Computed values

Task: estimate the r²SCAN result for a W-for-Nb substitution (W$_{\mathrm{Nb}}$) in CHfNNb (#160) (1-in-7 replacement).
Answer: D(E) averaged from about 0.4 eV below to about 0.4 eV above E$_{F}$ 0.309 states/eV per atom

Task: estimate the AM05 result for the Y-Zn compound Y$_{2}$Zn$_{17}$ (#166).
Answer: D(E) averaged from about 0.4 eV below to about 0.4 eV above E$_{F}$ 0.224 states/eV per atom